At the r2SCAN+rVV10 level, polar Pca2₁ HfO2 with cation-site fractions of 6.25% Sr and 6.25% Mo (stress-free, single Hf28Sr2Mo2O64 special quasirandom structure, collective polarization reversal through the Pbcm intermediate with oxygen crossing the cation planes) shows an average anion displacement relative to the cations of 0.713 Å and a path-averaged Z* per anion of -2.02 e.
According to r2SCAN+rVV10, wurtzite AlN with Zn on 8.33% of the cation sites and Zr on 8.33% of the cation sites ((0001) film at +3% biaxial strain, one quasi-random Al40Zn4Zr4N48 cell, uniform polarization reversal through the layered hexagonal structure) has an average anion displacement relative to the cations of 1.011 Å and a path-averaged Z* per anion of -3.05 e.
According to r2SCAN+rVV10, polar orthorhombic (Pca21) Hf0.25Zr0.75O2 with Gd on 6.25% of the cation sites and compensating vacancies on 1.56% of the O sites (stress-free, one SQS (Zr23Hf7Gd2O63), homogeneous switching, polar layers become spacers and spacers become polar) has an average anion displacement relative to the cations of 0.528 Å and a path-averaged Z* per anion of -1.96 e.
According to r2SCAN+rVV10, polar orthorhombic (Pca21) Hf0.5Zr0.5O2 ((101) film at -2% biaxial strain, one quasi-random Hf16Zr16O64 cell, uniform polarization reversal with oxygen crossing the cation planes, through Pbcm) has an average anion displacement relative to the cations of 0.661 Å and a path-averaged Z* per anion of -2.02 e.
At the r2SCAN+rVV10 level, polar orthorhombic (Pca21) HfO2 with Y on 6.25% of the cation sites and Ta on 6.25% of the cation sites ((001) film at +2% biaxial strain, one quasi-random Hf28Y2Ta2O64 cell, uniform polarization reversal with the polar and spacer layers swapping roles) shows an average anion displacement relative to the cations of 0.521 Å and a path-averaged Z* per anion of -1.87 e.
At the r2SCAN+rVV10 level, Hf0.5Zr0.5O2:(La,Cl) in the polar Pca2₁ phase, 6.25% cation-site La and 3.12% anion-site Cl (stress-free, single Hf15Zr15La2O62Cl2 special quasirandom structure, collective polarization reversal through the Pbcm intermediate with oxygen crossing the cation planes) shows an average anion displacement relative to the cations of 0.634 Å and a path-averaged Z* per anion of -2.02 e.
At the r2SCAN+rVV10 level, polar orthorhombic (Pca21) HfO2 with S on 6.25% of the anion sites (stress-free, Hf32O60S4 cell, uniform polarization reversal with the polar and spacer layers swapping roles) shows an average anion displacement relative to the cations of 0.585 Å and a path-averaged Z* per anion of -1.94 e.
At the r2SCAN+rVV10 level, polar orthorhombic (Pca21) HfO2 with Sc on 6.25% of the cation sites and compensating vacancies on 1.56% of the O sites ((111) epitaxial film, biaxial strain of +2%, alloy modelled by one Hf30Sc2O63 SQS, spatially uniform switching by oxygen transit through the metal planes, via Pbcm) shows an average anion displacement relative to the cations of 0.747 Å and a path-averaged Z* per anion of -2.03 e.
According to r2SCAN+rVV10, wurtzite AlN co-doped with Mg (16.7% of cation sites) and Zr (16.7% of cation sites) ((0001)-oriented film at -2% epitaxial strain, biaxial, one Al32Mg8Zr8N48 special quasirandom structure, uniform switching through the hexagonal layered (h-BN-type) phase) has an average anion displacement relative to the cations of 1.213 Å and a path-averaged Z* per anion of -2.93 e.
At the r2SCAN+rVV10 level, polar orthorhombic (Pca21) Hf0.5Zr0.5O2 with Al on 6.25% of the cation sites and F on 3.12% of the anion sites (stress-free, one quasi-random Hf15Zr15Al2O62F2 cell, uniform polarization reversal with oxygen crossing the cation planes, through Pbcm) shows an average anion displacement relative to the cations of 0.762 Å and a path-averaged Z* per anion of -1.96 e.
At the r2SCAN+rVV10 level, wurtzite GaN co-doped with Ca (4.17% of cation sites) and Sn (4.17% of cation sites) (cell relaxed to zero stress, single Ga44Ca2Sn2N48 SQS, all units switched together via the layered hexagonal phase) shows an average anion displacement relative to the cations of 1.276 Å and a path-averaged Z* per anion of -2.98 e.
According to r2SCAN+rVV10, Al-doped ferroelectric ZrO2 (Pca21, 6.25% cation substitution, 1.56% of O sites vacant for charge compensation) with dopants filling adjacent (001) cation planes one after another (Pbcm-mediated uniform switching, O displaced through the metal planes, Zr30Al2O63 supercell, no external stress) has an average anion displacement relative to the cations of 0.747 Å and a path-averaged Z* per anion of -2.00 e.
At the r2SCAN+rVV10 level, HfO2:S in the polar Pca21 orthorhombic phase, 1.56% anion-site substitution (Pbcm-mediated uniform switching, O displaced through the metal planes, Hf32O63S supercell, no external stress) shows an average anion displacement relative to the cations of 0.662 Å and a path-averaged Z* per anion of -2.05 e.